strontium gold phosphide Sr₂AuP (Fm-3m) by PBEsol → elastic stiffness coefficient c44 24.30 GPa, Poisson's ratio (Hill) 0.249, polycrystalline longitudinal sound velocity 3.730 km/s, polycrystalline transverse sound velocity 2.157 km/s, θ_D from elastic constants 242.6 K
barium vanadium phosphide BaV₂P₂ (I4/mmm) by PET-OMat-S (machine-learned potential) → elastic stiffness coefficient c44 54.65 GPa, Poisson's ratio (Hill) 0.282
Cu₆S₂Se (I4/mmm) by PBEsol+U → elastic stiffness coefficient c44 35.09 GPa, Poisson's ratio (Hill) 0.384, polycrystalline longitudinal sound velocity 4.538 km/s, polycrystalline transverse sound velocity 1.969 km/s, θ_D from elastic constants 270.7 K
Zr-Ag-In compound ZrAgIn₂ (P4/mmm) by MACE-MPA-0 (machine-learned potential) → elastic stiffness coefficient c44 59.54 GPa, Poisson's ratio (Hill) 0.275, polycrystalline longitudinal sound velocity 4.222 km/s, polycrystalline transverse sound velocity 2.351 km/s, θ_D from elastic constants 281.3 K
WPt (P4/nmm) by PET-OMAD-S (machine-learned potential) → elastic stiffness coefficient c44 57.13 GPa, Poisson's ratio (Hill) 0.372, polycrystalline longitudinal sound velocity 4.329 km/s, polycrystalline transverse sound velocity 1.953 km/s, θ_D from elastic constants 264.0 K
Mo2Al (I4/mmm) by PET-MAD-S 1.6 (machine-learned potential) → elastic stiffness coefficient c44 84.24 GPa, Poisson's ratio (Hill) 0.277, polycrystalline longitudinal sound velocity 6.142 km/s, polycrystalline transverse sound velocity 3.412 km/s, θ_D from elastic constants 454.3 K
tantalum niobium nitride TaNb₅N₆ (P-6m2) by MACE-MPA-0 (machine-learned potential) → elastic stiffness coefficient c44 173.6 GPa, Poisson's ratio (Hill) 0.277, polycrystalline longitudinal sound velocity 7.979 km/s, polycrystalline transverse sound velocity 4.431 km/s, θ_D from elastic constants 663.5 K
WPtS₃Te (P3m1) by rVV10 → elastic stiffness coefficient c44 12.53 GPa, Poisson's ratio (Hill) 0.268
CsSr₂O₆I (R3) by SevenNet-0 (machine-learned potential) → elastic stiffness coefficient c44 23.68 GPa, Poisson's ratio (Hill) 0.311, polycrystalline longitudinal sound velocity 4.388 km/s, polycrystalline transverse sound velocity 2.296 km/s, θ_D from elastic constants 289.4 K
In₃GaAs₃Bi (R3m) by PBEsol → elastic stiffness coefficient c44 21.61 GPa, Poisson's ratio (Hill) 0.298, polycrystalline longitudinal sound velocity 3.712 km/s, polycrystalline transverse sound velocity 1.991 km/s, θ_D from elastic constants 215.4 K
chromium diarsenide (P-6m2) by PET-OMat-S+D3(BJ) (machine-learned potential) → elastic stiffness coefficient c44 60.42 GPa, Poisson's ratio (Hill) 0.295, polycrystalline longitudinal sound velocity 4.606 km/s, polycrystalline transverse sound velocity 2.483 km/s, θ_D from elastic constants 323.3 K
Hf₄ZnGeC₂ (P-6m2) by PET-OMAD-S (machine-learned potential) → elastic stiffness coefficient c44 75.81 GPa, Poisson's ratio (Hill) 0.256, polycrystalline longitudinal sound velocity 4.584 km/s, polycrystalline transverse sound velocity 2.625 km/s, θ_D from elastic constants 346.7 K
Hg4SSeTe2 (I-42m) by PBEsol → elastic stiffness coefficient c44 16.56 GPa, Poisson's ratio (Hill) 0.375, polycrystalline longitudinal sound velocity 2.871 km/s, polycrystalline transverse sound velocity 1.285 km/s, θ_D from elastic constants 137.9 K
Rh3P3I5F (P31m) by rVV10 → elastic stiffness coefficient c44 6.84 GPa, Poisson's ratio (Hill) 0.323
ordered Cd₀.₈Mg₀.₂S₀.₂Te₀.₈ (R3m) by PET-MAD-S 1.6+D3(BJ) (machine-learned potential) → elastic stiffness coefficient c44 10.25 GPa, Poisson's ratio (Hill) 0.364, polycrystalline longitudinal sound velocity 3.344 km/s, polycrystalline transverse sound velocity 1.545 km/s, θ_D from elastic constants 162.9 K
ordered Sc₀.₄In₀.₂Al₀.₄N (R3m) by PET-OMAD-S (machine-learned potential) → elastic stiffness coefficient c44 117.5 GPa, Poisson's ratio (Hill) 0.239, polycrystalline longitudinal sound velocity 8.673 km/s, polycrystalline transverse sound velocity 5.082 km/s, θ_D from elastic constants 771.3 K